r²SCAN ΔSCF on r²SCAN+rVV10 geometries run on hydroxylated monoclinic HfO2(-111), with 2.3 terminal OH and 2.3 bridging OH per nm², O atom (bonded to C and Hf, and to Hf of the surface) of intact adsorbed Hf(MeCp)2Me(OMe), coverage 0.76 per nm² (remark: its lab check passed, but had no case like this) finished: core-level O 1s binding energy (from the vacuum level of the adsorbate-free surface, calibrated to one measured line) = 536.59 eV, core-level O 1s binding-energy shift (relative to the substrate's own line) = 1.38 eV, initial-state part of the O 1s shift (relative to the substrate's own line) = 0.73 eV, final-state (screening) part of the O 1s shift (relative to the substrate's own line) = 0.65 eV
HSE06 ΔSCF on r²SCAN+rVV10 geometries run on dried amorphous SiO2, with strained, exposed Si and 1.4 free OH per nm², O atom (bonded to S, and to Si of the surface) of intact adsorbed MeSO3H, coverage 0.69 per nm² (remark: its lab check passed, but had no case like this; one small patch, and a learned potential made the glass; the surface is metastable, as it has a lower form; at best metastable, as a reacted form is lower) finished: core-level O 1s binding energy (from the vacuum level of the adsorbate-free surface, calibrated to one measured line) = 539.74 eV, core-level O 1s binding-energy shift (relative to the substrate's own line) = 1.58 eV
r²SCAN ΔSCF on r²SCAN+rVV10 geometries run on pristine α-Al2O3(0001), surface O atom (bonded to 5 Al; 2.2 Å below the adsorbate-free surface's top heavy atom; one of 2 alike) beside reacted CF3COOH (split into C2F3O2 (on Al) and H (on O)), surface coverage 0.73 nm⁻² (remark: its lab check passed, but had no case like this; other products may be lower) finished: core-level O 1s binding energy (from the vacuum level of the adsorbate-free surface, calibrated to one measured line) = 535.75 eV, core-level O 1s binding-energy shift (relative to the substrate's own line) = 0.42 eV, initial-state part of the O 1s shift (relative to the substrate's own line) = 0.44 eV, final-state (screening) part of the O 1s shift (relative to the substrate's own line) = -0.02 eV